DFT results

LAK on r2SCAN geometries predicts that a Zn atom (bonded to 3 O and 1 H; to 4 O without the defect; 1.83 Å from the defect) at interstitial H (charge -1; as H on metal; nearest metals Ga at 1.7 Å, Zn at 1.8 Å, Zn at 2.1 Å, Zn at 3.3 Å and Ga at 3.7 Å) in InGaZnO₄ (amorphous, low density, 5.53 g/cm³) (remark: such values missed their lab check; a learned potential made the glass; usually not the lowest form at this charge; includes a lasting rearrangement of the glass) has a ⁶⁷Zn quadrupolar coupling constant C_Q of 30.8 MHz.